Simulation summary

According to r2SCAN meta-GGA, the neutral point defect Mo_Fe in rhombohedral Fe₃MoHf₂ in R3̄m (periodic cell with 24 atoms) (remark: not the ground state) has a mean outward shift of the defect site's first shell of neighbours of 0.032 Å and a largest shift of a host atom of 0.056 Å.
At the r2SCAN meta-GGA level, the point defect Bi_Sb in monoclinic LaBa₂SbO₆ in C2/m (on 1 of 4 sublattice sites) (remark: doubtful) shows a substitution energy of 2.74 eV.
At the r2SCAN meta-GGA level, AuCu5AgIn2 in Cm shows a transverse speed of sound in a polycrystal of 1.704 km/s and an elastic Debye temperature of 232.9 K.
According to PBEsol+DMFT, tetragonal MoLaO₄ in I4₁/amd has a largest lasting moment of a d shell in the paramagnet of 0.824 μB, a largest instantaneous moment of a d shell of 1.631 μB and a mass enhancement of the quasiparticles of 3.558.
At the PBEsol+U level, tetragonal Rh₂SmB₂C in I4/mmm shows a net moment of 0.86 μB per atom.
At the r2SCAN meta-GGA level, the (11-20) surface of BaSrAu4 in P6/mmm (9.5 Å film) shows a surface energy of 0.76 J/m².
At the r2SCAN+rVV10 level, the point defect W_Na (6-fold site) in hexagonal Sn₃AuNa₂ in P6₃/mmc (on 1 of 8 sublattice sites) (remark: doubtful: the moment doesn't fit the electron count, so bands are partly filled on this k-mesh) shows a net spin moment of the cell of 2.843 μB and a largest spin moment on one atom of 1.930 μB.
According to DFT (PBEsol), monoclinic Zn₂Ag₈Sc(110) in C2/m (slab thickness = 4.0 Å) has a work function of 4.42 eV.
According to r2SCAN+SOC, cubic Pt₂YCa(110) in Fm3̄m (slab thickness = 7.3 Å) has a density of states within about 0.2 eV of the Fermi level of 0.499 states/eV per atom.
According to r2SCAN+D4, a two-dimensional (2D) nanosheet of monoclinic ordered In₀.₂₅Ga₀.₇₅Se₀.₇₅S₀.₂₅ in Pm (2-layer) (remark: doubtful) has an ionization potential of 5.93 eV.
At the r2SCAN meta-GGA level, Bi substituting for Mo in Mg2Mo3O8 in P63mc (1 in 6) (remark: doubtful: the reference from which the result counts may be unsound) shows a substitution energy of 5.39 eV.
At the WC level, a thin film exposing the (001) face of Pt₂Ta (approximately 10 Å thick, with Ag on the outermost Pt sites) shows a calculated band gap of 0.00 eV.
At the MACE-MPA-0 (machine-learned potential) level, tetragonal CuBaSe₂ in P4/nmm shows an elastic constant C44 of 9.68 GPa, a Poisson's ratio (Hill average) of 0.352, a longitudinal speed of sound in a polycrystal of 3.288 km/s, a transverse speed of sound in a polycrystal of 1.570 km/s and an elastic Debye temperature of 176.8 K.
At the DFT (PBEsol) level, orthorhombic Sn₃Ni₃Ca₂BaGe₆ in Fmm2 shows a volume of 20.3 Å³ per atom.
At the HSE06 hybrid DFT level, rhombohedral Ca₂NH(112̄0) in R3̄m (slab thickness = 10.6 Å) shows a calculated band gap of 1.98 eV.
According to PBEsol+DMFT, orthorhombic Cu₃BaO₄ in Cmmm has a largest lasting moment of a d shell in the paramagnet of 0.455 μB and a largest instantaneous moment of a d shell of 0.909 μB.
According to r2SCAN meta-GGA, the point defect Ga_Si in tetragonal RuMnCaSi₂ in I4̄m2 (on 1 of 10 sublattice sites) has a lattice constant a of 4.007 Å, a lattice constant c of 10.52 Å, a mean distance from the doped site to its 5 nearest neighbours of 2.511 Å and a change in volume per atom of 0.939 %.
According to HSE06 hybrid DFT, the point defect Mo_Sc in tetragonal ZrScN₂ in P4/mmm (on 1 of 8 sublattice sites) has a substitution energy of 3.71 eV.
At the MACE-MPA-0 (machine-learned potential) level, the (0001) surface of VCo2Ni in R-3m (12.0 Å film) shows a surface energy of 2.57 J/m².
At the DFT (PBEsol) level, hexagonal ordered Na₀.₅Li₀.₅O(112̄0) in P6₃/mmc (slab thickness = 4.9 Å) shows a surface energy of 0.78 J/m².
At the DFT (PBEsol) level, a thin film exposing the (100) face of TiWTa₂C₄ (approximately 9 Å thick, with Hf on the outermost Ti sites) shows a density of states within about 0.2 eV of the Fermi level of 0.410 states/eV per atom.
According to DFT (PBEsol), the neutral point defect V_Hf (next to 5 Hf, 1 Nb and 8 Zn) in tetragonal Zn₅NbHf₄ in P4/mmm (40-atom cell, chemical potentials of the pure elements) has a defect formation energy of 1.93 eV.
At the vdW-DF2 level, tetragonal AlMg₂NaS₄ in I4̄2m shows an energy of formation of -1.64 eV per atom.
At the MS-PBEl level, the point defect Sr_Y (site 3 of 3) in tetragonal Ag₄Y₃Mg in P4/mmm (on 1 of 12 sublattice sites) shows a density of states within about 0.4 eV of the Fermi level of 0.687 states/eV per atom.
According to r2SCAN meta-GGA, monoclinic Sn₃In₈(100) in C2/m (slab thickness = 10.2 Å) has a work function of 3.92 eV.
According to PBEsol+U, tetragonal Cu₃LiCl₄ in I4̄2m has a hole mass (harmonic mean over directions) of 1.194 m_e.
At the r2SCAN meta-GGA level, tetragonal FeNi(001) in I4₁/amd (slab thickness = 12.4 Å) shows a net moment of 1.87 μB per atom.
At the DFT (PBEsol) level, orthorhombic ReMoS₂Te₂(110) in Imm2 (slab thickness = 5.0 Å) shows a work function of 4.77 eV.
According to r2SCAN meta-GGA, tetragonal VY₂AsO₈ in I4̄m2 has a mean electron mass of 2.19 electron masses.
According to HSE06 hybrid DFT, monoclinic ScGa₅N₆ in C2/m has a density of 6.796 g/cm³, a mean distance to the nearest neighbour of 2.076 Å, a lattice constant a of 5.217 Å, a lattice constant b of 9.076 Å, a lattice constant c of 5.216 Å and a β of the conventional cell of 109.1 °.
At the DFT (PBEsol) level, tetragonal CuAuPt₄(110) in P4/mmm (slab thickness = 7.8 Å) shows a density of states within about 0.2 eV of the Fermi level of 1.219 states/eV per atom.
According to vdW-DF2, the (001) surface of Sc5Bi4Se in I4/mmm (14.6 Å film) has a work function of 3.86 eV.